Q: What does r²SCAN+rVV10 give for an I interstitial in tetragonal Ga2SiTe (#122)?
A: The volume that one added I atom takes up is 38.0 Å³ and the change of the cell's net moment with one I atom added is 0.94 μB.

Task: estimate the r²SCAN result for an I interstitial in hexagonal Ta3SiC2 (#194) (remark: with one Si atom pushed out of its site).
Answer: volume that one added I atom takes up 20.4 Å³